Calculated properties

crystal  space group  method  remark  result  lab value
CsBH4  #216  r2SCAN meta-GGA  -  lowest optical-branch frequency at the BZ center (negative for an imaginary mode) 153.8 cm⁻¹; one-third of the trace of the high-frequency dielectric tensor 2.262; n∞ (orientational average) 1.504; signed birefringence (nε − nω) 0.000  CsBH4 (Fm-3m): refractive index 1.498 (at 589 nm)
TiRu2RhAl2  Cmmm  HSE06 hybrid DFT  -  formation energy -1.10 eV per atom  -
TiHfSb  #107  r2SCAN+SOC  -  calculated electronic band gap 0.00 eV  -
ordered Cs0.5Li0.5S  #44  GGA-PBEsol  -  average electron effective mass 0.85 m₀  -
Sc3Zr  #221  r2SCAN meta-GGA  -  formation energy 0.05 eV per atom  -
LiRuP2O6  #146  SevenNet-l3i5 (machine-learned potential)  doubtful: it relaxed to a cell whose proportions differ from the given one's by over 8%  lowest optical-branch frequency at the BZ center (negative for an imaginary mode) 46.03 cm⁻¹  -
LuAlTa2O8  P2/m  MACE-MPA-0 (machine-learned potential)  without LO-TO splitting  maximum zone-center phonon frequency (no LO-TO splitting) 796 cm⁻¹  -
Sr4Ir2Pt2CN3  Fmmm  GGA-PBEsol  -  DOS within ~0.4 eV of EF 0.301 states/eV per atom; Voigt–Reuss–Hill shear modulus 53.21 GPa; polycrystalline Young's modulus (Hill) 137.8 GPa; highest zone-center phonon frequency of the computed cell 977.7 cm⁻¹; νH 0.295; longitudinal sound speed in the polycrystalline material 4.552 km/s  -